1. AuAg2Zn (P4/mmm, #123), same cell size and shape as AuCu2Zn: revTPSS average DOS within approximately ±0.2 eV of the Fermi level 0.267 states/eV per atom, average Fermi velocity 10.99 10⁵ m/s
2. NbAgAu3 (Cm, #8): DFT (r2SCAN) average DOS within approximately ±0.4 eV of the Fermi level 0.707 states/eV per atom, highest Gamma-point phonon wavenumber of the calculated cell 171.0 cm⁻¹, alloy formation enthalpy from the I4/m parent compounds NbAu4 and NbAg4 -42.70 meV atom⁻¹
3. PbCdSn2Se4 (C2/m, #12): mTASK computed direct band gap 1.457 eV
4. ZrCoZn (Cmcm), -0.8% uniaxial strain along [001]: MACE-MPA-0 (machine-learned potential) (remark: without LO-TO splitting) top zone-centre optical mode 238 cm⁻¹
5. CsCl (P63/mmc, #194): hybrid DFT (HSE06) computed direct band gap 6.118 eV [lab value: CsCl (Pm-3m): band gap = 8.3 eV]
6. Ca3Hg2P4 (C2/m, #12): hybrid DFT (HSE06) cell volume per atom 22.3 Å^3/atom
7. Cd3S2Te (I-4m2, #119): hybrid DFT (HSE06) highest Gamma-point phonon wavenumber of the calculated cell 274.8 cm⁻¹
8. AcScTeO6 (P312, #149), uniaxial strain ε = -2% along [0001]: DFT-PBEsol elastic strain energy 2.112 meV atom⁻¹, uniaxial stress (+ tensile, − compressive) -2.097 GPa
9. ordered Mg0.6Hg0.4Te (R3m, #160): DFT (r2SCAN) computed band-gap energy 0.79 eV
10. Sc3RuAg2 (P4/mmm), -1% uniaxial strain along [001]: HSEsol average DOS within approximately ±0.2 eV of the Fermi level 0.494 states/eV per atom, elastic strain energy 0.991 meV atom⁻¹, uniaxial stress (+ tensile, − compressive) -0.962 GPa
11. Al4AsBi3 (Pmm2): hybrid DFT (HSE06) formation energy -0.14 eV atom⁻¹
12. LaSc2LuO6 (P3m1): r²SCAN+D3(BJ) direction-averaged hole mass m_h (harmonic mean) 1.470 m_e